2H-tantalum(IV) selenide, Ru_Ta, 1/8 substitution by r2SCAN (remark: doubtful: the cells may be in different spin or electronic states, so their differences needn't come from the stated change) -> electronic DOS in a window of about ±0.4 eV centered on the Fermi energy 0.284 states/eV per atom, spin polarisation in the vicinity of the Fermi level -20.24 %, cell spin magnetic moment 3.905 Bohr magnetons, largest on-site spin moment 0.445 Bohr magnetons
ZrPd14Sn (P4/mmm), neutral Pd vacancy (site 1 of 5), 32-atom cell by HSE06 -> electronic DOS in a window of about ±0.4 eV centered on the Fermi energy 0.659 states/eV per atom